Simulation summary

crystal & space group & case & theory & remark & DFT-r2SCAN energy of side-by-side NH₃ dissociation products [eV] \\
\hline
trigonal zirconium titanium nitride Zr₂TiN₃ & P-3m1, no. 164 & (10-12) slab & r2SCAN & on (10−12), N next to Zr, H to N & -0.39 \\
Sc5TiN6 & C2/m & (131) surface & r2SCAN & on (131), N next to Sc, H to N & -0.30 \\
rhombohedral In₆Al₇ intermetallic & R-3m, no. 166 & (0001) slab & r2SCAN & on the first side of (0001), next to Al & 0.01 \\
hexagonal scandium indium sulfide Sc₂InS & P6₃/mmc, no. 194 & (10-10) slab & r2SCAN & on (10−10), N next to Sc, H to In and Sc & -1.59 \\
CsCl-type LaZn & - & (2 1 1) slab & r2SCAN & on (211), N next to La, H to La and Zn & -1.89 \\
cubic calcium aluminum oxide Ca₃AlO & Pm-3m, no. 221 & (1 0 0) slab & r2SCAN & on the Ca2O side of (100), N next to Ca, H to O & -0.38 \\
orthorhombic rhenium iron silicide Re₂FeSi & Imm2, no. 44 & (0 0 1) slab & r2SCAN & on the ReFe side of (001), next to Fe and Re & -1.53 \\
Y2Zn7Al & P4mm & (112) surface & r2SCAN & on the ZnAl side of (112), next to Y and Zn & -1.52 \\
MgZr4N5 & I4/m & (001) surface & r2SCAN & on (001), N next to Zr, H to N & -0.27 \\
tetragonal cobalt indium germanide Co₄InGe₆ & I-42m, no. 121 & (0 0 1) slab & r2SCAN & on (001), N next to Ge and In, H to Co & -0.71 \\
Au3GaAl2 & P21/m & (11-1) surface & r2SCAN & on (11−1), N next to Al, H to Al and Au & -0.40 \\
SrMnO3 & Pm-3m & (211) surface & r2SCAN & on (211), N next to Mn and Sr, H to O & -0.97 \\
orthorhombic Sr₃In₃Al₂ intermetallic & Cmcm, no. 63 & (0 1 0) slab & r2SCAN & on (010), N next to Sr, H to In & -0.46 \\